Crystal	Symmetry	Theory	Magnetic moment [μ_B/atom]
Co<sub>2</sub>Ir	C2/m	DFT (r2SCAN)	1.48
HfZrCu2	P4/mmm	DFT (r2SCAN)	0.37